{"compound": "orthorhombic MgBaSe₂", "space_group": "Cmcm", "method": "r²SCAN+rVV10", "per-atom electron population of the occupied Ba(5p) states": 6.0, "band center ε_5p − E_VBM of occupied Ba states [eV]": -12.43, "per-atom electron population of the occupied Se(4p) states": 5.5, "band center ε_4p − E_VBM of occupied Se states [eV]": -1.59}
{"compound": "Bi2NiSnO6", "space_group": "P21/c", "method": "r²SCAN+U", "mean Bader basin volume V_Bader of Bi [Å³]": 16.8, "mean Bader basin volume V_Bader of Ni [Å³]": 9.0, "mean Bader basin volume V_Bader of Sn [Å³]": 9.7, "mean Bader basin volume V_Bader of O [Å³]": 12.4}
{"compound": "monoclinic V₃LaSr₃O₁₂", "space_group": "Cm", "method": "r²SCAN", "ΔE_hull [meV per atom]": 33, "cohesive energy E_c [eV/atom]": 6.17, "density [g cm⁻³]": 4.58}
{"compound": "rhombohedral Sb₂S₃", "space_group": "R-3m", "method": "r²SCAN+rVV10", "calculated energy gap [eV]": 0.54, "measured": "Sb2S3 (orthorhombic, Pnma): band gap 1.72 eV (298 K, direct)"}
{"compound": "Y2NiN2", "space_group": "I4/mmm", "method": "r²SCAN", "bulk resistivity times mean free path along the axis where the product is largest [×10⁻¹⁶ Ω m²]": 119}
{"compound": "cubic GaIr₂Sc", "space_group": "Fm-3m", "method": "r²SCAN", "Drude plasma frequency [eV]": 2.23, "RMS Fermi velocity [×10⁵ m/s]": 5.81, "ρ_0 × λ [×10⁻¹⁶ Ω m²]": 63.3}
{"compound": "orthorhombic PtNbGe", "space_group": "Pnma", "method": "r²SCAN", "Drude plasma frequency [eV]": 2.70, "RMS Fermi velocity [×10⁵ m/s]": 2.85, "ρ_0 × λ [×10⁻¹⁶ Ω m²]": 20.8, "smallest intraband plasma frequency [eV]": 2.57, "largest principal plasma frequency [eV]": 2.82, "resistivity scaling figure of merit ρλ for the best axis [×10⁻¹⁶ Ω m²]": 18.5}
{"compound": "triclinic C₃₀H₂₄N₄", "space_group": "P-1", "method": "r²SCAN+rVV10", "K_0 [GPa]": 11}
{"compound": "monoclinic BiPm₂Cs₃Se₆", "space_group": "C2/m", "method": "HSE", "remark": "4f levels left out", "calculated E_g (direct) [eV]": 3.25}
{"compound": "cubic Pa₃PbRb₄O₁₂", "space_group": "Im-3m", "method": "r²SCAN", "imaginary part of the dielectric constant due to interband transitions at 3 eV": 0.93, "imaginary part of the dielectric constant due to interband transitions at 5 eV": 4.5}
{"compound": "LuScO2I2", "space_group": "C2/m", "method": "r²SCAN+rVV10", "per-atom electron population of the occupied Lu(5d) states": 1.4, "band center ε_5d − E_VBM of occupied Lu states [eV]": -3.85, "per-atom electron population of the occupied Lu(4f) states": 14, "band center ε_4f − E_VBM of occupied Lu states [eV]": -3.75, "per-atom electron population of the occupied Sc(3d) states": 1.3, "band center ε_3d − E_VBM of occupied Sc states [eV]": -3.97}
{"compound": "triclinic VAlO₃", "space_group": "P-1", "method": "r²SCAN+U", "closest Al–O contact distance [Å]": 1.85, "closest V–O contact distance [Å]": 1.97}
{"compound": "orthorhombic In₂ZnPd₅", "space_group": "Pbam", "method": "r²SCAN", "mean Bader basin volume V_Bader of Pd [Å³]": 17.1, "mean Bader basin volume V_Bader of Zn [Å³]": 11.8, "mean Bader basin volume V_Bader of In [Å³]": 14.8}
{"compound": "Y2Pd3AuSn4", "space_group": "P-4m2", "method": "r²SCAN", "V_zz at the Y nucleus [×10²¹ V/m²]": 2.90, "η_Q(Y)": 0.26}
{"compound": "rhombohedral PuK₂CsF₆", "space_group": "R3", "method": "r²SCAN+U", "V_zz at the Cs nucleus [×10²¹ V/m²]": 5.81, "η_Q(Cs)": 0.17, "Cs quadrupolar coupling magnitude [MHz]": 0.482, "highest pure quadrupole resonance frequency of cesium [MHz]": 0.103}
{"compound": "Ba3CoRu2O9", "space_group": "P-3m1", "method": "r²SCAN+U", "closest Ru–O contact distance [Å]": 1.92, "closest Co–O contact distance [Å]": 2.10, "closest Ba–O contact distance [Å]": 2.84}
{"compound": "tetragonal Pd₆TiCa", "space_group": "P4/mmm", "method": "r²SCAN", "absorption cross section per unit volume of a small sphere in water from 400 to 700 nm [μm²/μm³]": 12, "absorption cross section per unit volume of a small sphere in water from 700 to 1350 nm [μm²/μm³]": 2.7}
{"compound": "tetragonal Pd₃ScSr₂Sb₄", "space_group": "P-4m2", "method": "r²SCAN", "C11 [GPa]": 95.7, "C12 [GPa]": 58.0, "C13 [GPa]": 65.4, "C33 [GPa]": 106, "C44 [GPa]": 24.1, "C66 [GPa]": 26.7}
{"compound": "orthorhombic K₂BO₃H", "space_group": "Pnma", "method": "r²SCAN", "closest H–O contact distance [Å]": 1.01, "closest B–O contact distance [Å]": 1.35, "closest K–O contact distance [Å]": 2.59}
{"compound": "rhombohedral Pd₃Se₂", "space_group": "R32", "method": "r²SCAN", "g(E_F) [per eV per atom]": 0.37}
{"compound": "(SeBr3)(IBr2)", "space_group": "P-1", "method": "r²SCAN+rVV10", "mean Bader basin volume V_Bader of Se [Å³]": 21.3, "mean Bader basin volume V_Bader of I [Å³]": 42.6, "mean Bader basin volume V_Bader of Br [Å³]": 35.5}
{"compound": "hexagonal Al₄Au₆La", "space_group": "P-6m2", "method": "r²SCAN", "Fermi-level density of states g(E_F) in the presence of SOC [per eV per atom]": 0.35}
{"compound": "BaZn3Sb3", "space_group": "P63/m", "method": "r²SCAN+rVV10", "per-atom electron population of the occupied Sb(5p) states": 4.4, "centre of gravity of the occupied Sb 5p states with respect to the Fermi energy [eV]": -2.17}
{"compound": "ZrNiBN", "space_group": "P4/nmm", "method": "r²SCAN", "enthalpy of formation [eV/atom]": -1.13}